Within r²SCAN, Ho3ScO6 in Ia-3 (remark: 4f moments left out) is found to have a net moment of 0.00 μB/atom.
Within rev-vdW-DF2, TiSe3 (titanium triselenide) in P21/m is found to have a net moment of 0.00 μB/atom.
Within r²SCAN, Gd2Ru3Al in P63/mmc is found to have a net moment of 2.04 μB/atom.
Within HSE, AgCu2AsS4 in Pmn21 is found to have a net moment of 0.00 μB/atom.